{"formula": "a-SiO2 (normal density, bond-switching model)", "case": "one H2O molecule, single-cell bottleneck in a ring containing 7 silicon and 7 oxygen atoms, center-to-nearest-atom distance 2.37 Å in the pristine glass, closest approach 1.72 Å between H and O", "xc": "rev-vdW-DF2 on r²SCAN+rVV10 geometries", "remark": "not checked against measurements; the glass is a bond-switching model", "barrier to permeation (highest point of the easiest path through the glass, relative to the free gas) [eV]": 0.22, "barrier to diffusion (highest point of the easiest path through the glass, relative to the lowest site) [eV]": 0.70}